Computed values

Y,Mo-codoped polar orthorhombic ZrO<sub>2</sub> (Pca2₁) with 6.25% Y and 3.12% Mo on the cation sites, stress-free, one quasi-random Zr29Y2MoO64 cell / r2SCAN+rVV10 / unit-cell volume per cation site 34.15 Å³ / avg. polar displacement of anions vs. ideal fluorite lattice sites 0.282 Å
α-Al<sub>2</sub>O<sub>3</sub> (0001) (hydroxylated, bridging OH: 15.3 nm⁻²), Zn atom (bonded to 3 O of the surface) of the adsorbed product of the step O-H* + O-ZnEt* → (O)2Zn* + C2H6 (earlier: ZnEt2 binds at O-H and loses Et as C2H6), coverage 0.73 per nm² / PBEsol ΔSCF on r2SCAN+rVV10 geometries (remark: its lab check passed, but had no case like this; its calibration, in a metal, may not carry over; the product may have lower forms) / Zn 2p3/2 core-level binding energy (CLBE, from the surface's pre-adsorption vacuum level, aligned to one measured peak) 1025.72 eV
W atom dissolved interstitially in amorphous HfAl<sub>2</sub>O<sub>5</sub>, charge 0, mean over cells' lowest sites / r2SCAN (remark: a learned potential made the glass) / q<sub>Bader</sub>(W) 0.93 e / total magnetization 0.0 μ_B
C-type yttrium oxide, Si–H defect pair (Si<sub>Y</sub>–H<sub>i</sub>), charge +1, spin 1/2, on the Y site with 6 O at a mean 2.28 Å, about C1 symmetry, nucleus: Y with 6 O at 2.22 to 2.34 Å, 3.57 Å from the atom with the most spin / DD-PBE0 on HSE06 geometries (remark: this charge is never the stable one) / N↑ − N↓ in the atom's Voronoi cell 0.007 electrons
Mo((CH<sub>3</sub>)<sub>3</sub>CN)2Cl<sub>2</sub>* -> Mo(CH<sub>3</sub>C(CH<sub>2</sub>)(CH<sub>3</sub>)N)((CH<sub>3</sub>)<sub>3</sub>CN)Cl<sub>2</sub>* + H* on Mo(110) with 14.3×10¹⁴ Al cm⁻² preadsorbed, 1.75 nm² cell / r2SCAN+rVV10//rev-vdW-DF2 (remark: the same calculation in rev-vdW-DF2 missed its lab check on clean surfaces' barriers; the clean surface was searched harder than the layer) / transition-state destabilization relative to the clean surface, both energies referenced to the gas (positive = less stable) 3.37 eV
Co at the coincidence interface of Ir(111) with N-terminated wurtzite AlN(000-1), one solute atom per 0.77 nm², matched at 4:3 surface cells, rotated by 30°, AlN strained by 1% and 1% / r2SCAN (remark: this method missed its lab check; an idealized interface, with no sites tried inside the AlN; the fracture surfaces are metastable; includes a transfer of charge that parted faces wouldn't have) / Rice-Wang change in cleavage work per impurity atom (negative when embrittling), impurity left on the AlN side of the cleaved interface -0.61 eV / ΔW<sub>sep</sub>/A, solute on the AlN fracture surface -0.13 J/m2
cubic Al<sub>3</sub>InP<sub>4</sub> (P-43m), Hf incorporated on the Al sublattice (HfAl), an ordered alloy / HSE06 (remark: this method missed its lab check on levels) / ZPL (h⁺ capture at q = 0) 1.94 eV / lattice relaxation energy for hole capture by the 0 charge state 0.13 eV / free-to-bound emission peak (radiative hole capture, initial q = 0) 1.80 eV / full width at half maximum of the emission band at 300 K for hole capture at charge 0 0.20 eV
amorphous ternary oxide containing gallium and zinc in a mole ratio of 1 to 2, Ga atom (bonded to 4 O at 1.82 to 1.89 Å), defect-free, quenched sample 4 / LAK on r2SCAN geometries (remark: such values missed their lab check; a learned potential made the glass; the sign means little, as η is near 1) / ⁷¹Ga quadrupolar coupling constant C_Q 12.8 MHz
transition state of the gas-phase oxidative addition Ir(hfac)(CO) + CH4 → IrH(hfac)(CH3)(CO), singlet path, step 2 of 2; hfac: hexafluoroacetylacetonate / ωB97X-D3(BJ) / r_C–H (bond cleaved in the reaction) 1.43 Å / MBO(C–H) for the bond broken during the reaction 0.37 / Ir–C separation for the bond created by the reaction 2.16 Å / Mayer bond order for the iridium–carbon bond established in the course of the reaction 0.68 / Ir–H separation for the bond created by the reaction 1.59 Å / Mayer bond order for the iridium–hydrogen bond established in the course of the reaction 0.65
one Ta atom on free-standing monolayer h-BN with a single B vacancy, at 2% biaxial tension / r2SCAN+rVV10 (remark: this method missed its lab check) / E<sub>bind</sub> at the most favourable binding site, free-atom reference, positive when bound 11.91 eV / E<sub>TS</sub> (through-sheet penetration, free atom = 0) -11.23 eV / formation energy at the most stable site, referenced to bulk Ta -3.61 eV / energy of the penetration transition state referenced to bulk Ta -2.93 eV / most favourable site energy, adatom on the perfect sheet taken as zero -11.00 eV / transition-state energy of through-layer migration, adatom on the pristine layer as reference -10.32 eV
aqueous cleavage of the Si-P bond of Si(OH)3-PH2 (a cluster model of phosphorus-doped silicon) by HF, 3 further explicit waters, etchant at 1 mol/L, an alternative to the lowest path found, direct path with no adduct / r2SCAN-D4/SMD//B3LYP-D4 (remark: this method missed its lab check) / free energy of activation ΔG<sub>act</sub> (25 °C, max. rise from reactants or any prior minimum) 53.3 kJ/mol
zb-Zn<sub>0.67</sub>Mg<sub>0.33</sub>O:Al with Al on 8.33% of cation sites and compensating cation vacancies on 4.17%, stress-free, one quasi-random Zn26Mg16Al4O48 cell / PBEsol (remark: not checked against measurements) / total energy relative to the wurtzite structure 30.9 meV per formula unit
m-hafnium oxide, Sn–Li defect pair (Sn<sub>Hf</sub>–Li<sub>i</sub>), charge +1, atom: Sn with 7 O at 2.05 to 2.53 Å and 1 Li at 2.41 Å, part of the defect / r2SCAN / ground-state q<sub>Bader</sub>(Sn) 2.52 e
the gas-phase protolysis Ti(CH3)Cl3 + HI → Ti(CH3)Cl2I + HCl / ωB97X-D3(BJ) / Ti–Cl bond distance (reacting bond, first reactant) 2.17 Å / Ti-Cl Mayer BO (reacting bond, reactant 1) 1.15 / Hirshfeld atomic charge on titanium in reactant 1 0.45 e / reacting H-I bond distance in reactant 2 1.61 Å / Mayer bond order in reactant 2 of the H–I bond involved in the reaction 0.99
N-doped Pca2₁ ZrO<sub>2</sub> with N substituting on 3.12% of the anion sublattice and compensating O vacancies on 1.56% of O sites, (111) film at 0% biaxial strain, Zr32O61N2 cell, lowest unconstrained path found for polarization reversal in 32 formula units / r2SCAN (remark: not checked against measurements; its saddle is one of uniform reversal) / ferroelectric switching barrier 31.2 meV per formula unit
SiH<sub>2</sub>Cl<sub>2</sub>(ads) on NiSi<sub>2</sub>(111) (Si-term., 1.7 PF<sub>3</sub>/nm² preadsorbed), 1.15 nm² cell / RPBE//rev-vdW-DF2 (remark: the same calculation in rev-vdW-DF2 missed its lab check on clean surfaces; an adsorbed state may be short-lived) / ΔE<sub>ads</sub> (negative for stable adsorption) 0.22 eV / E<sub>ads</sub> − E<sub>ads</sub>(clean surface), positive if weaker 0.03 eV